{"compound": "Ag", "system": "substitutional palladium dopant", "method": "DFT (PBEsol)", "remark": "this method missed its lab check", "diagonal component of the isotropic elastic dipole tensor, P11 = P22 = P33 (positive for lattice expansion) [eV]": -2.0}
{"compound": "gas-phase ion-pair formation e⁻ + Zr(SiH3)(OMe)3 → Zr(SiH3)(OMe)2⁺ + OCH3⁻ + e⁻", "method": "PBE0-D3(BJ)//ωB97X-D3(BJ)", "remark": "not checked against measurements", "thermochemical onset at 0 K [eV]": 9.66}
{"compound": "Fe + Ru system (two neutral atoms in free space)", "system": "CM-frame energies, classical scattering off the repulsive wall of the lowest electronic state found", "method": "scalar-relativistic r2SCAN", "remark": "not checked against measurements", "elastic momentum-transfer cross section Qm at 100 eV [Å²]": 3.60, "elastic momentum-transfer cross section Qm at 300 eV [Å²]": 2.36, "elastic momentum-transfer cross section Qm at 1000 eV [Å²]": 1.36, "elastic momentum-transfer cross section Qm at 3000 eV [Å²]": 0.730}
{"compound": "Zr-doped wurtzite Al₀.₇₅Sc₀.₂₅N with Zr on 6.25% of cation sites and charge-compensating vacancies on 2.08% of cation sites", "system": "(0001) film, +2% biaxial strain, one Al₃₂Sc₁₂Zr₃N₄₈ SQS", "method": "r2SCAN+rVV10", "remark": "this method missed its lab check; functionals disagree widely", "electromechanical coupling factor kt² [%]": 29.3}
{"compound": "Si₀.₅Ge₀.₅(100)(2×1) with two Cl per dimer (one on each atom)", "system": "etch step (*Si)GeCl3 → *SiCl + GeCl2(g) (GeCl2 leaving; once the site has reacted with 2 HCl), Ge site with initial bond lengths Ge–Cl 2.15, 2.16, 2.16 Å and Ge–Si 2.45 Å, 2.16 and 2.45 Å bonds cleaved, 1.22 nm² cell", "method": "HSE06-D3(BJ)//r2SCAN+rVV10", "remark": "includes the strain of a crowded layer; its k-points omit Γ, so the gap may be too wide; one random arrangement of the alloy", "calculated initial thin-slab band gap including surface states [eV]": 2.05, "vacuum-referenced highest occupied eigenvalue of the slab prior to the step [eV]": -6.65, "position of the slab's lowest empty level prior to reaction, with the vacuum level set to zero [eV]": -4.60, "calculated Eg of the thin slab at the TS, surface states included [eV]": 1.81}
{"compound": "4H-SiC", "space_group": "P6₃mc", "system": "titanium–vacancy defect pair (Ti_Si–V_C), 4H polytype, charge -1, spin 1/2, on the hexagonal site of C and the quasi-cubic site of Si, about Cs symmetry, nucleus: Si with 3 C at 1.90 to 1.91 Å and 1 Ti at 2.63 Å, 2.63 Å from the atom with the most spin", "method": "hybrid DFT (HSE06)", "remark": "the isotropic part lacks core polarization", "²⁹Si Fermi contact term [MHz]": 34.8, "²⁹Si anisotropic hyperfine parameter b (with A∥ = a + 2b) [MHz]": 1.79}
{"compound": "the gas-phase reaction Bi(iPr)3 → BiH(iPr)2 + propene", "method": "ωB97M-V//PBE0-D3(BJ)", "remark": "not checked against measurements", "reaction enthalpy at 298 K [kJ/mol]": 89.5, "ΔrG (298 K, 1 bar) [kJ/mol]": 35, "ΔrG (500 K, 1 bar) [kJ/mol]": -3, "ΔrG (700 K, 1 bar) [kJ/mol]": -41}
{"compound": "alpha-Al₂O₃", "space_group": "R3̄c", "system": "gallium-for-aluminum substitution, neutral charge state", "method": "r2SCAN + T-matrix", "remark": "not checked against measurements", "resonant frequency of phonon–defect scattering [THz]": 5.8}